transition-state theory on rev-vdW-DF2//r²SCAN+rVV10 predicts that tetrakis(dimethylamido)hafnium adsorbed on a full inhibitor layer of (dimethylamino)dimethyl(octyl)silane (bound by SiMe2(nOct)(NMe2) → SiC11H26N* + CH3*; 1.3 per nm²), less one molecule per cell, on bare W(110) (1.48 nm² cell) (remark: not checked against measurements; with estimated vibrations) has an Arrhenius activation energy of molecular desorption at 250 °C of 0.89 eV, a log10 of the rate coefficient for molecular desorption in s⁻¹ at 150 °C of 8.5, a log10 of the rate coefficient for molecular desorption in s⁻¹ at 250 °C of 10.5 and a log10 of the rate coefficient for molecular desorption in s⁻¹ at 350 °C of 11.9. transition-state theory on rev-vdW-DF2//r²SCAN+rVV10 predicts that trimethylgallium adsorbed on a full inhibitor layer of (dimethylamino)trimethylsilane (bound by SiMe3(NMe2) + H* → SiC3H9* + C2H7N; 2.5 per nm²), less one molecule per cell, on amorphous HfO2 with 6.7 OH per nm² (1.19 nm² cell) (remark: not checked against measurements; one patch of a glass that a learned potential made; with estimated vibrations) has an Arrhenius activation energy of molecular desorption at 250 °C of 0.81 eV, a log10 of the rate coefficient for molecular desorption in s⁻¹ at 150 °C of 10.0, a log10 of the rate coefficient for molecular desorption in s⁻¹ at 250 °C of 11.8 and a log10 of the rate coefficient for molecular desorption in s⁻¹ at 350 °C of 13.1. transition-state theory on r²SCAN+rVV10 predicts that MoO2Cl2 adsorbed on a full inhibitor layer of methanesulfonic acid (bound by MeSO3H → CH3SO3* + ½ H2; 5.6 per nm²), less one molecule per cell, on pristine TiN(100) (lateral cell area: 1.78 nm²) (remark: not checked against measurements; its electronic state is in doubt; with estimated vibrations) has an Arrhenius activation energy of molecular desorption at 400 °C of 1.81 eV, a log10 A (s⁻¹), molecular desorption, 400 °C of 19.1, a log10 of the rate coefficient for molecular desorption in s⁻¹ at 250 °C of 1.6, a log10 of the rate coefficient for molecular desorption in s⁻¹ at 400 °C of 5.5 and a log10 of the rate coefficient for molecular desorption in s⁻¹ at 550 °C of 8.0. transition-state theory on optB88-vdW//r²SCAN+rVV10 predicts that bis(hexafluoroacetylacetonato)copper adsorbed on a full inhibitor layer of (dimethylamino)trimethylsilane (bound by SiMe3(NMe2) → SiC5H14N* + ½ H2; 1.9 per nm²), less one molecule per cell, on bare Ru(0001) (1.57 nm² cell) (remark: not checked against measurements; with estimated vibrations) has an Arrhenius activation energy of molecular desorption at 250 °C of 3.57 eV, a log10 of the rate coefficient for molecular desorption in s⁻¹ at 150 °C of -21.2, a log10 of the rate coefficient for molecular desorption in s⁻¹ at 250 °C of -13.0 and a log10 of the rate coefficient for molecular desorption in s⁻¹ at 350 °C of -7.5. transition-state theory on HSE06-D3(BJ)//r²SCAN+rVV10 gives dicarbonyl(methylcyclopentadienyl)(nitrosyl)molybdenum adsorbed on a full inhibitor layer of acetic acid (bound by AcOH + OH* → C2H3O2* + H2O; 3.4 per nm²) on OH-terminated amorphous SiO₂ (4.1 OH nm⁻²) (lateral cell area: 1.45 nm²) (remark: not checked against measurements; one patch of a glass that a learned potential made; the slab has a lower form; with estimated vibrations) an Arrhenius activation energy of molecular desorption at 250 °C of 0.65 eV, a log10 of the rate coefficient for molecular desorption in s⁻¹ at 150 °C of 10.1, a log10 of the rate coefficient for molecular desorption in s⁻¹ at 250 °C of 11.6 and a log10 of the rate coefficient for molecular desorption in s⁻¹ at 350 °C of 12.6.